crystal, symmetry, case, theory, remark, result
rhombohedral SrCa intermetallic, R-3m, -, r²SCAN+D3(BJ), -, E_f 0.03 eV/atom
Sc6Cu4AlIn, I4/mmm, -, HSE06, -, volume 18.6 Å³ per atom
tetragonal WTaNbRu3 intermetallic, P4mm, -, vdW-DF-C09, doubtful: it includes the strain energy of another functional's geometry, E_f -0.09 eV/atom
tetragonal Zr3NbAg2 intermetallic, P4/mmm, -, PBEsol, -, frequency of the lowest Γ-point optical mode (negative values denote imaginary frequencies) 72.96 cm-1; ab-plane electron-phonon resistivity at 300 K 42.71 μΩ cm; 300 K lattice-scattering resistivity along c 70.23 μΩ cm; EPC constant λ 0.757; mean free path of electrons at 300 K 2.480 nm
Bi2Te3-type indium(III) telluride, R-3m, -2.4% uniaxial deformation along [0001], HSE06+D3(BJ), without LO-TO splitting, top zone-centre optical mode 159 cm-1
tetragonal Li2TlSbO4, I-42m, -, r2SCAN, -, mass per unit volume 5.844 g/cm3; average nearest-neighbor distance 2.041 Å; unit-cell parameter a 5.457 Å; unit-cell edge length c 7.709 Å; mean Sb-site bond distance (CN = 4) 1.891 Å
monoclinic Cs2SrZn2Se2S2, C2/m, -, HSE06, -, theoretical band gap 3.24 eV
RuSi, Pnma, -, r²SCAN-L, -, average DOS within approximately ±0.2 eV of the Fermi level 0.714 states/eV per atom
orthorhombic Cu2SiSe2Te, Imm2, -, PET-MAD-S 1.6 (machine-learned potential), -, E_f -0.28 eV/atom
cubic CaMgAgGa intermetallic, F-43m, -, PBEsol, -, E_f -0.30 eV/atom
1T-vanadium diselenide, -, -, HSEsol, -, theoretical band gap 0.00 eV
tetragonal RuAl2 intermetallic, I4/mmm, -2.25% uniaxial deformation along [110], HSEsol, -, volume 13.2 Å³ per atom
trigonal GaSb3As4, P-3m1, -, HSE06, -, E_f 0.12 eV/atom
MgS, R3m, -, r2SCAN, -, frequency of the lowest Γ-point optical mode (negative values denote imaginary frequencies) 79.44 cm-1
triclinic vanadium tantalum tungsten germanide V2TaWGe8, P-1, -, r2SCAN, -, E_f -0.05 eV/atom
triclinic Sc2TeSe3, P1, (010) in-plane biaxial strain of -4.5%, PET-OMat-S (machine-learned potential), -, frequency of the lowest Γ-point optical mode (negative values denote imaginary frequencies) 42.03 cm-1